{"compound": "Sr2MgPd4Si3", "space_group": "P-4m2", "method": "r²SCAN", "B0 [GPa]": 95}
{"compound": "tetragonal Hf8Pd3Zn", "space_group": "P4/mmm, #123", "method": "r²SCAN", "theoretical energy gap [eV]": 0.0}
{"compound": "orthorhombic Mo6Ta5Ti", "space_group": "Immm, #71", "method": "r²SCAN", "absorptive part of the interband relative permittivity at 3 eV": 19, "absorptive part of the interband relative permittivity at 5 eV": 18}
{"compound": "orthorhombic NbSbTe4", "space_group": "Cmc2_1, #36", "method": "r2SCAN+rVV10", "niobium 4d density of states at the Fermi energy per eV per niobium atom": 0.38, "antimony 5s density of states at the Fermi energy per eV per antimony atom": 0.074, "antimony 5p density of states at the Fermi energy per eV per antimony atom": 0.14, "tellurium 5s density of states at the Fermi energy per eV per tellurium atom": 0.006, "tellurium 5p density of states at the Fermi energy per eV per tellurium atom": 0.16}
{"compound": "Ta2NiSe4S2", "space_group": "C2/m", "method": "r2SCAN+rVV10", "electronic DOS at the Fermi energy [per eV per atom]": 0.16}
{"compound": "monoclinic K2Te3Zr", "space_group": "P2_1/c, #14", "method": "r2SCAN+rVV10", "hole effective mass at 2 degrees from the crystallographic c direction [m₀]": 0.30, "hole effective mass along b [m₀]": 2.5, "hole mass 2° off the bc-plane normal [m₀]": 5.2}
{"compound": "orthorhombic CuGeO3", "space_group": "Pmma", "method": "r2SCAN+U+rVV10", "ΔHf [eV atom⁻¹]": -1.4}
{"compound": "monoclinic Cd2Cs3Pb2Rb", "space_group": "Pm, #6", "method": "r²SCAN", "dNN(Cd–Pb) [Å]": 2.84, "dNN(Cs–Pb) [Å]": 3.99, "dNN(Rb–Pb) [Å]": 4.00, "dNN(Cs–Rb) [Å]": 4.05, "first-neighbor distance r(Cs–Cs) [Å]": 4.06}
{"compound": "tetragonal AgBr4Fe", "space_group": "P-42c, #112", "method": "r2SCAN+U+rVV10", "E_hull [meV atom⁻¹]": 40, "crystal density [g/cm3]": 4.27}
{"compound": "monoclinic Co2Sc2Ti", "space_group": "C2/c, #15", "method": "r²SCAN", "mean Bader effective charge QB of Sc [e]": 1.46, "mean Bader effective charge QB of Ti [e]": 0.76, "mean Bader effective charge QB of Co [e]": -1.84}
{"compound": "triclinic AgBr8Li2Pu", "space_group": "P-1, #2", "method": "r2SCAN+U", "electric field gradient Vzz at Li [×10²¹ V/m²]": 0.065, "η of the EFG at Li": 0.09, "Li quadrupolar coupling constant CQ (absolute value) [MHz]": 0.063, "highest-frequency Li NQR line [MHz]": 0.032, "electric field gradient Vzz at Ag [×10²¹ V/m²]": -1.96, "η of the EFG at Ag": 0.84}
{"compound": "tetragonal PtRh4Y5", "space_group": "P4/mmm, #123", "method": "r²SCAN", "theoretical band gap with SOC [eV]": 0.00}